First-principles data

1. CuCrO2 (space group Cmcm, no. 63), +1.5% strain applied along the [100] axis: PBEsol+DMFT largest lasting magnetic moment of any d shell in the paramagnetic regime 2.894 μ_B, largest instantaneous d-shell moment m_inst 3.043 μ_B
2. FeNiP (space group P-62m, no. 189), [11-20], [0001] shear strain component = +5.4%: PBEsol+DMFT largest lasting magnetic moment of any d shell in the paramagnetic regime 1.179 μ_B, largest instantaneous d-shell moment m_inst 2.030 μ_B, quasiparticle mass renormalization 2.782
3. HfTiNbN3 (space group I4mm, no. 107): PBEsol+DMFT largest lasting magnetic moment of any d shell in the paramagnetic regime 0.095 μ_B, largest instantaneous d-shell moment m_inst 1.602 μ_B, quasiparticle mass renormalization 1.145
4. Ba2CuO4 (space group I4/mmm, no. 139): PBEsol+DMFT largest lasting magnetic moment of any d shell in the paramagnetic regime 0.027 μ_B, largest instantaneous d-shell moment m_inst 0.888 μ_B, quasiparticle mass renormalization 1.069
5. Nb3Au (space group Pm-3n, no. 223): PBEsol+DMFT largest lasting magnetic moment of any d shell in the paramagnetic regime 0.216 μ_B, largest instantaneous d-shell moment m_inst 1.757 μ_B, quasiparticle mass renormalization 1.169
6. Ni2Ga2Si (space group C2/m, no. 12): PBEsol+DMFT largest lasting magnetic moment of any d shell in the paramagnetic regime 0.034 μ_B, largest instantaneous d-shell moment m_inst 0.965 μ_B, quasiparticle mass renormalization 1.099
7. CoBi2O6 (space group P-31m, no. 162), +0.8% strain applied along the [0001] axis: PBEsol+DMFT largest lasting magnetic moment of any d shell in the paramagnetic regime 2.828 μ_B, largest instantaneous d-shell moment m_inst 2.869 μ_B
8. Hf2PdN (space group R3m, no. 160): PBEsol+DMFT largest lasting magnetic moment of any d shell in the paramagnetic regime 0.027 μ_B, largest instantaneous d-shell moment m_inst 0.794 μ_B, quasiparticle mass renormalization 1.005
9. Rb2KRhF6 (space group Fm-3m): PBEsol+DMFT largest lasting magnetic moment of any d shell in the paramagnetic regime 0.031 μ_B, largest instantaneous d-shell moment m_inst 0.792 μ_B
10. ZrTiPt (space group P4/nmm, no. 129): PBEsol+DMFT largest lasting magnetic moment of any d shell in the paramagnetic regime 0.067 μ_B, largest instantaneous d-shell moment m_inst 1.629 μ_B, quasiparticle mass renormalization 1.075
11. cubic BaNbO3: PBEsol+DMFT largest lasting magnetic moment of any d shell in the paramagnetic regime 0.184 μ_B, largest instantaneous d-shell moment m_inst 1.485 μ_B, quasiparticle mass renormalization 1.221
12. Ta3V2CN4 (space group P3m1, no. 156): PBEsol+DMFT largest lasting magnetic moment of any d shell in the paramagnetic regime 0.199 μ_B, largest instantaneous d-shell moment m_inst 1.718 μ_B, quasiparticle mass renormalization 1.144
13. Ni3N (space group P-6m2, no. 187): PBEsol+DMFT largest lasting magnetic moment of any d shell in the paramagnetic regime 0.498 μ_B, largest instantaneous d-shell moment m_inst 1.125 μ_B, quasiparticle mass renormalization 2.679
14. Fe3Ni3Zn2C2 (space group Fmmm, no. 69): PBEsol+DMFT largest lasting magnetic moment of any d shell in the paramagnetic regime 1.369 μ_B, largest instantaneous d-shell moment m_inst 2.091 μ_B, quasiparticle mass renormalization 2.913
15. V6ZnSb (space group Pm-3): PBEsol+DMFT largest lasting magnetic moment of any d shell in the paramagnetic regime 0.459 μ_B, largest instantaneous d-shell moment m_inst 1.961 μ_B, quasiparticle mass renormalization 1.432
16. 2H-VTe2: PBEsol+DMFT largest lasting magnetic moment of any d shell in the paramagnetic regime 0.788 μ_B, largest instantaneous d-shell moment m_inst 2.011 μ_B, quasiparticle mass renormalization 1.815
17. FePtP (space group P4/nmm): PBEsol+DMFT largest lasting magnetic moment of any d shell in the paramagnetic regime 0.336 μ_B, largest instantaneous d-shell moment m_inst 1.673 μ_B, quasiparticle mass renormalization 1.398
18. Fe5Ga (space group C2/m), +2.4% uniaxial strain along [010]: PBEsol+DMFT largest lasting magnetic moment of any d shell in the paramagnetic regime 1.991 μ_B, largest instantaneous d-shell moment m_inst 2.442 μ_B
19. Ti6CoCuRh4 (space group I4/mmm, no. 139): PBEsol+DMFT largest lasting magnetic moment of any d shell in the paramagnetic regime 0.683 μ_B, largest instantaneous d-shell moment m_inst 1.625 μ_B, quasiparticle mass renormalization 1.407
20. Nb5Ni (space group Cmmm, no. 65), -2% (001) biaxial strain: PBEsol+DMFT largest lasting magnetic moment of any d shell in the paramagnetic regime 0.137 μ_B, largest instantaneous d-shell moment m_inst 1.749 μ_B, quasiparticle mass renormalization 1.171
21. Fe3Zn (space group Pm-3m, no. 221): PBEsol+DMFT largest lasting magnetic moment of any d shell in the paramagnetic regime 1.898 μ_B, largest instantaneous d-shell moment m_inst 2.381 μ_B
22. Ag2ZnVTe4 (space group I-4): PBEsol+DMFT largest lasting magnetic moment of any d shell in the paramagnetic regime 1.444 μ_B, largest instantaneous d-shell moment m_inst 2.260 μ_B, quasiparticle mass renormalization 2.526
23. CaMn2Sb2 (space group P2_1/m, no. 11), lattice fixed to that of CaMn2Bi2: PBEsol+DMFT largest lasting magnetic moment of any d shell in the paramagnetic regime 3.627 μ_B, largest instantaneous d-shell moment m_inst 3.758 μ_B
24. V2MoS5Te (space group P3m1, no. 156), lattice fixed to that of W2MoS5Te: PBEsol+DMFT largest lasting magnetic moment of any d shell in the paramagnetic regime 0.746 μ_B, largest instantaneous d-shell moment m_inst 1.947 μ_B, quasiparticle mass renormalization 1.644
25. half-Heusler TiPtGe: PBEsol+DMFT largest lasting magnetic moment of any d shell in the paramagnetic regime 0.000 μ_B, largest instantaneous d-shell moment m_inst 1.573 μ_B
26. Nb2RuAl3 (space group P6_3/mmc, no. 194): PBEsol+DMFT largest lasting magnetic moment of any d shell in the paramagnetic regime 0.147 μ_B, largest instantaneous d-shell moment m_inst 1.752 μ_B, quasiparticle mass renormalization 1.131
27. Ba2TiS2Te2 (space group I4/mmm, no. 139), lattice fixed to that of Ba2ZrS2Te2: PBEsol+DMFT largest lasting magnetic moment of any d shell in the paramagnetic regime 0.084 μ_B, largest instantaneous d-shell moment m_inst 1.477 μ_B, quasiparticle mass renormalization 1.062
28. ZrTi2S2Se4 (space group C2): PBEsol+DMFT largest lasting magnetic moment of any d shell in the paramagnetic regime 0.042 μ_B, largest instantaneous d-shell moment m_inst 1.448 μ_B
29. MoCo2 (space group Immm), +1% biaxial strain in the (001) plane: PBEsol+DMFT largest lasting magnetic moment of any d shell in the paramagnetic regime 0.418 μ_B, largest instantaneous d-shell moment m_inst 1.773 μ_B, quasiparticle mass renormalization 1.693
30. Ta2WNbC4 (space group Cmmm): PBEsol+DMFT largest lasting magnetic moment of any d shell in the paramagnetic regime 0.072 μ_B, largest instantaneous d-shell moment m_inst 1.651 μ_B, quasiparticle mass renormalization 1.019
31. MnCoIrSn (space group Pmmm): PBEsol+DMFT largest lasting magnetic moment of any d shell in the paramagnetic regime 3.572 μ_B, largest instantaneous d-shell moment m_inst 3.724 μ_B
32. Zr2Ti3VO2 (space group Imm2, no. 44), -3.6% strain applied along the [010] axis: PBEsol+DMFT largest lasting magnetic moment of any d shell in the paramagnetic regime 0.351 μ_B, largest instantaneous d-shell moment m_inst 1.938 μ_B, quasiparticle mass renormalization 1.230